First-principles data

I-covered CoSi₂(111), Si-Co-Si trilayer terminated (3.6 I per nm², starting from the bare surface), surface unit cell of 1.10 nm²
functional: RPBE//r2SCAN+rVV10
work function: 4.46 eV
change in work function from the unmodified surface: -0.59 eV

F adlayer on θ-CuAl₂(101) (Al/Cu termination), 1.41 nm² surface supercell
functional: rev-vdW-DF2
remark: lies above a mixture of thinner and denser layers in rev-vdW-DF2
work function (4.3 per nm²): 5.54 eV
mean Bader charge per adsorbate (4.3 per nm²): -0.89 e